| Compound | Space group | Case | Theory | Remark | Result |
|---|---|---|---|---|---|
| SrHg2InSb | C2/m | - | r2SCAN meta-GGA | - | density of states within about 0.4 eV of the Fermi level 0.254 states/eV per atom |
| A15 AlV<sub>3</sub> | - | - | HSE12s | - | density of states within about 0.4 eV of the Fermi level 1.146 states/eV per atom |
| CuS<sub>4</sub>TiZr | Imma | - | HSE06 hybrid DFT | - | density of states within about 0.4 eV of the Fermi level 0.373 states/eV per atom |
| Ce4Fe3B6 | R-3m | neutral Fe vacancy (6-fold site), 52-atom cell | r2SCAN meta-GGA | doubtful | density of states within about 0.4 eV of the Fermi level 0.949 states/eV per atom; spin polarisation near the Fermi level -17.62 %; net spin moment of the cell 6.472 μB; largest spin moment on one atom 3.072 μB |
| HfSbY | P4/nmm | - | MS-B86bl | - | density of states within about 0.4 eV of the Fermi level 0.756 states/eV per atom |
| C<sub>2</sub>Ga<sub>2</sub>MnMo<sub>3</sub> | P3m1 | - | DFT (PBEsol) | - | density of states within about 0.4 eV of the Fermi level 0.546 states/eV per atom; spin polarisation near the Fermi level -15.76 %; largest spin moment on one atom 1.568 μB |
| AsGaPt<sub>5</sub> | P4/mmm | - | BEEF-vdW | - | density of states within about 0.4 eV of the Fermi level 0.232 states/eV per atom |
| AlAs<sub>4</sub>Ga<sub>5</sub>N<sub>2</sub> | Cm | C replacing N (C<sub>N</sub>) (site 1 of 2), site fraction 1/6 | HSE03 | - | density of states within about 0.4 eV of the Fermi level 0.099 states/eV per atom |
| Co<sub>2</sub>Si<sub>4</sub>Zr<sub>3</sub> | C2/m | Hf replacing Zr (Hf<sub>Zr</sub>) (8-fold site), x_Hf = 16.7% | MS0 | - | density of states within about 0.4 eV of the Fermi level 0.555 states/eV per atom |
| PtPdAl | Pnma | - | r2SCAN meta-GGA | - | density of states within about 0.4 eV of the Fermi level 0.321 states/eV per atom |
| Ga<sub>8</sub>RhSc<sub>2</sub> | Cmmm | neutral Ga monovacancy (V<sub>Ga</sub>) (site 3 of 3), supercell of 33 atoms | HSE06 hybrid DFT | - | density of states within about 0.4 eV of the Fermi level 0.286 states/eV per atom |
| LaTe<sub>4</sub>Y<sub>3</sub> | Cmmm | neutral N interstitial defect (N<sub>i</sub>), supercell of 48 atoms | HISS | - | density of states within about 0.4 eV of the Fermi level 0.473 states/eV per atom |
| B27-titanium monoboride | - | - | r2SCAN meta-GGA | - | density of states within about 0.4 eV of the Fermi level 0.492 states/eV per atom |
| hexagonal tungsten mononitride | P-6m2 | B replacing N (B<sub>N</sub>), site fraction 1/18 | DFT (PBEsol) | - | density of states within about 0.4 eV of the Fermi level 0.468 states/eV per atom |
| Al<sub>4</sub>Au<sub>3</sub>MgSr<sub>2</sub> | C222 | Tl replacing Al (Tl<sub>Al</sub>) (site 1 of 3), site fraction 1/12 | r2SCAN-L | - | density of states within about 0.4 eV of the Fermi level 0.485 states/eV per atom |
| AsBiCa<sub>2</sub> | P4/mmm | - | r2SCAN+SOC | - | density of states within about 0.4 eV of the Fermi level 0.446 states/eV per atom |
| Cu<sub>3</sub>In<sub>3</sub>Ni<sub>4</sub> | P-3m1 | Au replacing Cu (Au<sub>Cu</sub>) (6-fold site), site fraction 1/9 | DFT (PBEsol) | - | density of states within about 0.4 eV of the Fermi level 0.568 states/eV per atom |
| B<sub>3</sub>C<sub>3</sub>Mo<sub>4</sub>Sc<sub>4</sub> | P-1 | - | OFR2 | - | density of states within about 0.4 eV of the Fermi level 0.486 states/eV per atom |
| CoPZr<sub>4</sub> | P4/mcc | Al replacing Co (Al<sub>Co</sub>), site fraction 1/4 | DFT-LDA | - | density of states within about 0.4 eV of the Fermi level 1.000 states/eV per atom |
| Al<sub>3</sub>CuNiPt<sub>3</sub> | R3 | - | optB86b-vdW | - | density of states within about 0.4 eV of the Fermi level 0.423 states/eV per atom |
| Au<sub>2</sub>IrZn<sub>5</sub> | Fmmm | - | DFT (PBEsol) | - | density of states within about 0.4 eV of the Fermi level 0.278 states/eV per atom |
| CN<sub>5</sub>Nb<sub>2</sub>Ti<sub>4</sub> | C2/m | Cl replacing N (Cl<sub>N</sub>) (site 3 of 3), site fraction 1/15 | DFT (PBEsol) | - | density of states within about 0.4 eV of the Fermi level 0.411 states/eV per atom |
| Mn3PtNi4 | Cmmm | - | DFT (PBEsol) | - | density of states within about 0.4 eV of the Fermi level 1.061 states/eV per atom; spin polarisation near the Fermi level 30.24 %; largest spin moment on one atom 3.349 μB |
| D03 Fe<sub>3</sub>Ga | Fm-3m | Ag replacing Ga (Ag<sub>Ga</sub>), site fraction 1/8 | DFT (PBEsol) | - | density of states within about 0.4 eV of the Fermi level 1.012 states/eV per atom; spin polarisation near the Fermi level -29.57 %; net spin moment of the cell 48.86 μB; largest spin moment on one atom 2.431 μB |
| Au<sub>5</sub>Bi<sub>3</sub>In<sub>5</sub>Sn<sub>2</sub> | R3m | Pt replacing Au (Pt<sub>Au</sub>) (next to 3 Bi, 2 In and 3 Sn), x_Pt = 20% | r2SCAN meta-GGA | - | density of states within about 0.4 eV of the Fermi level 0.381 states/eV per atom |
| Co<sub>2</sub>FeNi<sub>2</sub> | I4mm | Au replacing Ni (Au<sub>Ni</sub>) (next to 4 Fe and 8 Ni), x_Au = 25% | PBEsol+SOC | - | density of states within about 0.4 eV of the Fermi level 1.033 states/eV per atom; net spin moment of the cell 13.45 μB; largest spin moment on one atom 2.652 μB; largest orbital moment on one atom, in size 0.070 μB |
| Ag<sub>3</sub>As<sub>2</sub>O<sub>8</sub> | P-1 | neutral O monovacancy (V<sub>O</sub>) (site 1 of 4), supercell of 26 atoms | PBEsol+D3(BJ) | - | density of states within about 0.4 eV of the Fermi level 0.348 states/eV per atom |
| Ag<sub>4</sub>Se<sub>5</sub>Sn | I4/m | - | r2SCAN+SOC | - | density of states within about 0.4 eV of the Fermi level 0.420 states/eV per atom |
| Co<sub>6</sub>IrNb<sub>4</sub>Ru | P2/m | - | EV93 | - | density of states within about 0.4 eV of the Fermi level 1.498 states/eV per atom |
| RuTaTi<sub>4</sub> | C2/m | Hf replacing Ti (Hf<sub>Ti</sub>) (next to 1 Ru), site fraction 1/24 | DFT (PBEsol) | - | density of states within about 0.4 eV of the Fermi level 1.191 states/eV per atom |
| RuO<sub>2</sub> (ruthenium oxide) | Pa-3 | As replacing O (As<sub>O</sub>), site fraction 1/16 | r2SCAN meta-GGA | - | density of states within about 0.4 eV of the Fermi level 0.563 states/eV per atom |
| CrMnO<sub>8</sub>Sb<sub>2</sub> | Cmmm | neutral He interstitial defect (He<sub>i</sub>), supercell of 24 atoms | DFT (PBEsol) | not the ground state; doubtful: the moment doesn't fit the electron count, so bands are partly filled on this k-mesh | density of states within about 0.4 eV of the Fermi level 0.235 states/eV per atom; spin polarisation near the Fermi level 47.22 %; net spin moment of the cell 13.29 μB; largest spin moment on one atom 3.129 μB |